tetragonal BiBa<sub>4</sub>As<sub>2</sub> (I-42d) was studied in r2SCAN+rVV10, where its Bader partial charge averaged over Ba sites equals 1.25 e, its Bader partial charge averaged over Bi sites equals -1.54 e and its Bader partial charge averaged over As sites equals -1.73 e. Within DFT (r2SCAN), V2WPt8 (C2/m) is found to have a Bader partial charge averaged over V sites of 1.35 e, a Bader partial charge averaged over W sites of 1.43 e and a Bader partial charge averaged over Pt sites of -0.52 e. orthorhombic SnSr<sub>3</sub>Br<sub>8</sub> (C222) was studied in r2SCAN+rVV10, where its Bader partial charge averaged over Sr sites equals 1.59 e, its Bader partial charge averaged over Sn sites equals 1.18 e and its Bader partial charge averaged over Br sites equals -0.74 e. Within r2SCAN+rVV10, TlSeO2F (P21/m) is found to have a Bader partial charge averaged over Tl sites of 0.85 e, a Bader partial charge averaged over Se sites of 2.07 e, a Bader partial charge averaged over O sites of -1.12 e and a Bader partial charge averaged over F sites of -0.69 e. cubic GaAuCuSc (F-43m) was studied in DFT (r2SCAN), where its Bader partial charge averaged over Sc sites equals 1.59 e, its Bader partial charge averaged over Cu sites equals -0.38 e, its Bader partial charge averaged over Au sites equals -1.32 e and its Bader partial charge averaged over Ga sites equals 0.12 e. Within r2SCAN+U, monoclinic VTiInF<sub>6</sub> (C2/c) is found to have a Bader partial charge averaged over In sites of 0.99 e, a Bader partial charge averaged over Ti sites of 2.19 e, a Bader partial charge averaged over V sites of 1.62 e and a Bader partial charge averaged over F sites of -0.80 e. trigonal Au<sub>2</sub>Ti<sub>4</sub>CN (P-3m1) was studied in DFT (r2SCAN), where its Bader partial charge averaged over Ti sites equals 1.57 e, its Bader partial charge averaged over Au sites equals -1.17 e, its Bader partial charge averaged over C sites equals -2.04 e and its Bader partial charge averaged over N sites equals -1.92 e. Within DFT (r2SCAN), orthorhombic Al<sub>9</sub>Ir<sub>3</sub>Ca<sub>2</sub> (Cmcm) is found to have a Bader partial charge averaged over Ca sites of 1.31 e, a Bader partial charge averaged over Ir sites of -4.96 e and a Bader partial charge averaged over Al sites of 1.36 e. tetragonal GaPtSi (P4/nmm) was studied in DFT (r2SCAN), where its Bader partial charge averaged over Pt sites equals -1.86 e, its Bader partial charge averaged over Ga sites equals 0.60 e and its Bader partial charge averaged over Si sites equals 1.25 e. Within DFT (r2SCAN), tetragonal InAuNi<sub>2</sub> (P4/mmm) is found to have a Bader partial charge averaged over Ni sites of 0.00 e, a Bader partial charge averaged over Au sites of -0.69 e and a Bader partial charge averaged over In sites of 0.70 e. Within DFT (r2SCAN), V3Al2 (C2/c) is found to have a Bader partial charge averaged over V sites of 0.10 e and a Bader partial charge averaged over Al sites of -0.15 e. tetragonal C<sub>4</sub>H<sub>8</sub>Br<sub>4</sub>Si (P-42<sub>1</sub>c) was studied in r2SCAN+rVV10, where its Bader partial charge averaged over Si sites equals 2.93 e, its Bader partial charge averaged over C sites equals -0.76 e, its Bader partial charge averaged over H sites equals 0.10 e and its Bader partial charge averaged over Br sites equals -0.17 e. Within DFT (r2SCAN), monoclinic AgTl<sub>3</sub>Na<sub>4</sub>O<sub>8</sub> (C2/m) is found to have a Bader partial charge averaged over Na sites of 0.87 e, a Bader partial charge averaged over Tl sites of 1.50 e, a Bader partial charge averaged over Ag sites of 1.14 e and a Bader partial charge averaged over O sites of -1.14 e. Within DFT (r2SCAN), orthorhombic NiCoY (Imma) is found to have a Bader partial charge averaged over Y sites of 1.47 e, a Bader partial charge averaged over Co sites of -0.64 e and a Bader partial charge averaged over Ni sites of -0.82 e. Na3Cr2NpSe6 (C2/m) was studied in DFT (r2SCAN), where its Bader partial charge averaged over Na sites equals 0.85 e, its Bader partial charge averaged over Cr sites equals 1.27 e, its Bader partial charge averaged over Np sites equals 1.80 e and its Bader partial charge averaged over Se sites equals -1.15 e. Within DFT (r2SCAN), monoclinic Ga<sub>3</sub>Ag<sub>4</sub>Mg<sub>4</sub> (C2/m) is found to have a Bader partial charge averaged over Mg sites of 1.54 e, a Bader partial charge averaged over Ag sites of -0.91 e and a Bader partial charge averaged over Ga sites of -0.84 e. Within DFT (r2SCAN), monoclinic CuCaGe<sub>2</sub>O<sub>6</sub> (C2/c) is found to have a Bader partial charge averaged over Ca sites of 1.64 e, a Bader partial charge averaged over Cu sites of 1.29 e, a Bader partial charge averaged over Ge sites of 2.44 e and a Bader partial charge averaged over O sites of -1.30 e. Within DFT (r2SCAN), YPd4In2Al (R-3m) is found to have a Bader partial charge averaged over Y sites of 1.74 e, a Bader partial charge averaged over Pd sites of -1.04 e, a Bader partial charge averaged over In sites of 0.38 e and a Bader partial charge averaged over Al sites of 1.63 e. Within DFT (r2SCAN), hexagonal Ni<sub>2</sub>Co<sub>3</sub>La (P6/mmm) is found to have a Bader partial charge averaged over La sites of 1.39 e, a Bader partial charge averaged over Co sites of -0.20 e and a Bader partial charge averaged over Ni sites of -0.40 e. Within r2SCAN+U, orthorhombic Fe<sub>2</sub>YSrO<sub>6</sub> (Pmn2<sub>1</sub>) is found to have a Bader partial charge averaged over Sr sites of 1.61 e, a Bader partial charge averaged over Y sites of 2.25 e, a Bader partial charge averaged over Fe sites of 1.92 e and a Bader partial charge averaged over O sites of -1.28 e. Within DFT (r2SCAN), hexagonal Rh<sub>3</sub>BaSi<sub>2</sub> (P6/mmm) is found to have a Bader partial charge averaged over Ba sites of 1.25 e, a Bader partial charge averaged over Rh sites of -0.78 e and a Bader partial charge averaged over Si sites of 0.55 e. Sc2AgAu2Zn3 (P-4m2) was studied in DFT (r2SCAN), where its Bader partial charge averaged over Sc sites equals 1.60 e, its Bader partial charge averaged over Ag sites equals -0.54 e, its Bader partial charge averaged over Au sites equals -1.34 e and its Bader partial charge averaged over Zn sites equals 0.01 e. Within DFT (r2SCAN), hexagonal ZnNiDy (P-62m) is found to have a Bader partial charge averaged over Dy sites of 1.43 e, a Bader partial charge averaged over Ni sites of -1.07 e and a Bader partial charge averaged over Zn sites of -0.35 e. Within r2SCAN+rVV10, C16H13BrO2S (P-1) is found to have a Bader partial charge averaged over C sites of 0.02 e, a Bader partial charge averaged over H sites of 0.06 e, a Bader partial charge averaged over O sites of -1.24 e, a Bader partial charge averaged over S sites of 1.38 e and a Bader partial charge averaged over Br sites of -0.08 e. tetragonal Zn<sub>3</sub>Ag<sub>2</sub> (I4/mmm) was studied in DFT (r2SCAN), where its Bader partial charge averaged over Ag sites equals -0.26 e and its Bader partial charge averaged over Zn sites equals 0.17 e. Pd3PtBi2 (Immm) was studied in DFT (r2SCAN), where its Bader partial charge averaged over Pd sites equals -0.24 e, its Bader partial charge averaged over Pt sites equals -0.48 e and its Bader partial charge averaged over Bi sites equals 0.60 e. Within DFT (r2SCAN), Ho3Ir3Ga8 (Immm) is found to have a Bader partial charge averaged over Ho sites of 1.61 e, a Bader partial charge averaged over Ir sites of -1.27 e and a Bader partial charge averaged over Ga sites of -0.13 e. Within DFT (r2SCAN), La3Ga5NbO14 (C2) is found to have a Bader partial charge averaged over La sites of 2.23 e, a Bader partial charge averaged over Ga sites of 1.92 e, a Bader partial charge averaged over Nb sites of 2.50 e and a Bader partial charge averaged over O sites of -1.34 e. RbLuCuTe3 (Cmcm) was studied in r2SCAN+rVV10, where its Bader partial charge averaged over Rb sites equals 0.79 e, its Bader partial charge averaged over Lu sites equals 1.77 e, its Bader partial charge averaged over Cu sites equals 0.18 e and its Bader partial charge averaged over Te sites equals -0.91 e. trigonal NpLiKBr<sub>6</sub> (P-31c) was studied in r2SCAN+U, where its Bader partial charge averaged over K sites equals 0.87 e, its Bader partial charge averaged over Li sites equals 0.92 e, its Bader partial charge averaged over Np sites equals 2.19 e and its Bader partial charge averaged over Br sites equals -0.66 e. CsKHI3 (Cmcm) was studied in r2SCAN+rVV10, where its Bader partial charge averaged over Cs sites equals 0.83 e, its Bader partial charge averaged over K sites equals 0.83 e, its Bader partial charge averaged over H sites equals 0.10 e and its Bader partial charge averaged over I sites equals -0.58 e. Within DFT (r2SCAN), orthorhombic RhZrGe<sub>2</sub> (Pbam) is found to have a Bader partial charge averaged over Zr sites of 1.50 e, a Bader partial charge averaged over Rh sites of -0.73 e and a Bader partial charge averaged over Ge sites of -0.39 e.